Computed values

Compound	Symmetry	Case	Method	Remark	Result
IGZO	#160	Pb_Zn defect, ordered host, defect charge +2, defect density 1E20/cm³, carrier scattering of phonons omitted, direction-averaged	PBEsol (partly with r2SCAN force constants) + T-matrix and Boltzmann transport	the same calculation in r2SCAN missed its lab check on dopants that give free carriers; the real, disordered material conducts heat much less well	lattice thermal conductivity at 300 K with defect scattering from the mass difference only 17.1 W m⁻¹ K⁻¹
4H-carborundum	#186	K_Si defect, 4H, Si(k) site, charge state +1, 2 unpaired electrons, free-carrier scattering neglected, defect concentration 1 × 10²⁰ cm⁻³, directionally averaged	r2SCAN + T-matrix and Boltzmann transport	this method missed its lab check on dopants that give free carriers; the defect's scattering is probably a little low; leaves out scattering by the defect's spin or reorientation	phonon thermal conductivity at 300 K with defect-induced force-constant changes but no mass difference 167 W m⁻¹ K⁻¹
alpha-gallia	#167	B_Ga defect, 1E20 defects/cm3 of charge +4, B relaxes away from the ideal site, no phonon scattering by carriers, direction-averaged	HSE06 (partly with r2SCAN force constants) + T-matrix and Boltzmann transport	the same calculation in r2SCAN missed its lab check on dopants that give free carriers; rough, as an atom is too loosely held to be harmonic	lattice thermal conductivity at 300 K with defect scattering from the mass difference only 14.3 W m⁻¹ K⁻¹